Calculated properties

RPBE//r²SCAN+rVV10 gives the ligand transfer O* + TiF4 → O-TiF3* + F*, which hands F to a top Si atom (originally bonded to 4 O) on amorphous SiO2 at a free-OH density of 1.4 nm⁻² (1.45 nm² surface cell) (remark: not checked against measurements; one patch of a glass that a learned potential made; the site is in a strained three-membered ring; the surface is metastable, as it has a lower form) an adsorption energy before reaction (negative if bound) of -0.02 eV and a reaction energy (from the separated reactants to the product) of -0.85 eV.
PBE0-D3(BJ) predicts that gaseous Ga(MeCp)3 has a shortest Ga-C distance (centre to ligand) of 2.014 Å, a longest Ga-C distance (centre to ligand) of 3.382 Å, an intrinsic atomic orbital charge on the central Ga of 0.89 e and a Bader charge on the central Ga of 1.30 e.
r²SCAN-D4//ωB97X-D3(BJ) gives gaseous WMe3⁻ (triplet, anion of: trimethyltungsten) (remark: the singlet is spin-contaminated, so the true gap is probably about twice this) an electronic energy of the singlet relative to the triplet of 0.48 eV.
ωB97M-V//ωB97X-D3(BJ) predicts that gaseous IrCl3 (name: iridium trichloride) has a Ir 5d share of the orbital emptied by vertical ionization of 68 %, a Cl 3p share of the orbital emptied by vertical ionization of 32 % and a root-mean-square radius of the orbital emptied by vertical ionization of 1.6 Å.